Within PBEsol, CsKTe3 (space group Cmc2_1) (remark: doubtful) is found to have an electron effective mass of 0.60 m_0.
A 2D slab of Pt2S2Se4Zr (space group Cm) (1 layer) was studied in r2SCAN+D3(BJ), where its electron effective mass equals 0.90 m_0.
Within rVV10, a sheet of InGa3Se4 (space group Cm) (2 layers) is found to have an electron effective mass of 0.13 m_0.
Ca2O3Sr (space group P-3m1) was studied in LDA, where its electron effective mass equals 0.54 m_0.
Al4NP3 (space group R3m) was studied in PBEsol, where its electron effective mass equals 0.18 m_0.
Ag2In2GeO6 (space group C2/m) was studied in LDA, where its electron effective mass equals 0.40 m_0.
HMnCl3 (space group P-1) was studied in LDA (remark: not the ground state; doubtful), where its electron effective mass equals 2.55 m_0.
Within PBEsol, AlGaIn2Se4 (space group P1) is found to have an electron effective mass of 0.18 m_0.
Within LDA, AgBiF4 (space group I41md) is found to have an electron effective mass of 1.99 m_0.
MgAgInS3 (space group Cm) was studied in SCAN, where its electron effective mass equals 0.20 m_0.
Within r2SCAN+D3(BJ), Pt3S8Sn (space group P2/m) is found to have an electron effective mass of 0.49 m_0.
Within mBEEF, MgPbS2 (space group C2/m) is found to have an electron effective mass of 0.35 m_0.